We ran r2SCAN+rVV10 on the ligand transfer Cl* + HI → I* + HCl, which hands I to a top La atom (originally bonded to 8 Cl) on (10-10) LaCl₃ (cell area 1.96 nm²) (remark: the saddle covers only part of the step; the saddle may be that of another motion) and found that its I-La separation at the saddle point (bond formed in the reaction) is 3.22 Å, its H-Cl separation at the saddle point (bond formed in the reaction) is 1.55 Å, its H-I separation at the saddle point (bond broken in the reaction) is 1.90 Å, its length of the shortest of 3 scissile Cl-La bonds in the transition-state geometry is 2.83 Å, its length of the longest of 3 scissile Cl-La bonds in the transition-state geometry is 4.53 Å and its lower bound on the imaginary-mode wavenumber of the transition state is 29 cm⁻¹.